Crystal  Symmetry  System  Method  Result  measured
PbSrF4  P4/mmm  -  DFT (PBEsol)  mean atomic volume 16.5 A^3/atom  -
defect chalcopyrite Ga2CdSe4  -  at the lattice parameters of CdAl2Se4  PBEsol+D3  hole conductivity effective mass (directional harmonic mean) 0.291 m0  -
GaTlSe2  I4/mcm  -  DFT (PBEsol)  lowest q = 0 optical phonon frequency ν_opt (minus sign if imaginary) 18.97 cm^-1  -
ScNaK2F6  Fm-3m  at the lattice parameters of K2NaAlF6  HSE06 hybrid DFT  calculated bandgap 9.88 eV  -
LiNa7S4  P-43m  -  PET-OMAD-S (machine-learned potential)  transverse sound velocity vt of the polycrystalline aggregate 2.909 km s⁻¹; elastic Debye temperature θD 344.2 K  -
PtRuAgAl  I-4m2  on the lattice of TiRuAgAl  DFT (PBEsol)  calculated bandgap 0.00 eV  -
Au  Fm-3m  -2% biaxial strain in the (001) plane  r2SCAN meta-GGA  basal-plane resistivity due to electron-phonon scattering at 300 K 2.678 μΩ cm; phonon-limited resistivity along the c axis at 300 K 2.809 μΩ cm; electron-phonon coupling constant λ 0.199; 300 K electron mean free path 32.23 nm  unstrained Au (Fm-3m): resistivity = 2.4 μΩ cm (bulk value), resistivity = 2.4 μΩ cm (300 K), electron–phonon coupling constant = 0.13 (femtosecond pump-probe reflectivity)
CuAu-I AlGaAs2  -  under uniaxial strain of -3.6% in the [001] direction, other dimensions fixed  DFT (PBEsol)  average nearest-neighbor distance 2.424 angstrom; minimum first-shell distance around As 2.423 angstrom; longest As bond length in the first coordination shell 2.428 angstrom  -